Calculated properties

At the DFT (LDA) level, AlB2N4Sc [No. 1] (P1 order with 67% unlike pairs) (remark: doubtful: it includes the strain energy of another functional's geometry) shows an energy relative to the Pm order of -194.9 meV/atom.